With PET-MAD-S 1.6 (machine-learned potential), we obtain for rhombohedral TaNb2Au6 (#166) a formation energy per atom of -0.1 eV per atom. With HSE, we obtain for orthorhombic NbMoSi (#69) a formation energy per atom of -0.5 eV per atom. Calculations on Al4SbBi3 (P-43m) with AM05 yield a formation energy per atom of 0.1 eV per atom. With PET-OMat-S+D3(BJ) (machine-learned potential), we obtain for trigonal Zn2SCl2 (#164) a formation energy per atom of -1.0 eV per atom. Calculations on tetragonal TiPt3 (#139) with LDA yield a formation energy per atom of -0.8 eV per atom. Calculations on rhombohedral CsNbBr6 (#166) with PET-MAD-S 1.6 (machine-learned potential) yield a formation energy per atom of -1.4 eV per atom. Calculations on rhombohedral ZrSi2N4 (#160) with r²SCAN yield a formation energy per atom of -1.0 eV per atom. With LDA, we obtain for PbZn3SSe3 (Pmm2) a formation energy per atom of -0.5 eV per atom. Calculations on trigonal HgZn3SeTe3 (#156) with MS0 yield a formation energy per atom of -0.4 eV per atom. With SevenNet-0 (machine-learned potential), we obtain for trigonal SnTi3CGe3 (#156) a formation energy per atom of 0.3 eV per atom. Calculations on orthorhombic Ti2In (#63) with r²SCAN+SOC yield a formation energy per atom of -0.2 eV per atom. Calculations on CaWS4 (I41/a) with optB88-vdW yield a formation energy per atom of -1.2 eV per atom.